Calculated properties

DFT-r2SCAN run on MnNi6As (No. 225) finished: calculated band-gap energy = 0.00 eV
DFT-r2SCAN run on ZrTa2C3 (No. 164) finished: calculated band-gap energy = 0.00 eV
DD-r²SCANH with spin-orbit coupling run on NaAsTe2 (C2/c) finished: calculated band-gap energy = 1.01 eV
DFT-HSE06 run on cubic zirconium oxide sulfide finished: calculated band-gap energy = 3.54 eV
G0W0 with spin-orbit coupling run on Ba3Hf2O7 (I4/mmm) finished: calculated band-gap energy = 5.67 eV
DFT-HSE06 run on MnPd5H4 (No. 65) finished: calculated band-gap energy = 0.00 eV
DFT-r2SCAN run on Ni6SnTe2 (No. 119) finished: calculated band-gap energy = 0.00 eV
DFT-HSE06 run on Cu2ZnSiSe2S2 (C2) finished: calculated band-gap energy = 2.06 eV